Calculated properties

Task: estimate the rev-vdW-DF2//r²SCAN+rVV10 result for the reaction HfCp(NMe2)3 → Hf(C5H5)(NMe2)2* + NMe2* (HfCp(NMe2)3 = (cyclopentadienyl)tris(dimethylamido)hafnium) at a full inhibitor layer of butylamine (bound by BuNH2 → C4H10N* + ½ H2; 6.1 per nm²) on clean copper (111) surface (1.48 nm² cell) (remark: not checked against measurements; a surface atom is drawn up, over an unknown barrier; an inhibitor lifts off the surface, over an unknown barrier; from a constrained structure, not a true saddle; includes a rearrangement of the surface).
Answer: E_TS relative to the separated reactants 2.22 eV, reaction barrier from the adsorbed state 2.65 eV and change in transition-state energy due to the inhibitor (inhibited − uninhibited, most favorable site on each) 2.42 eV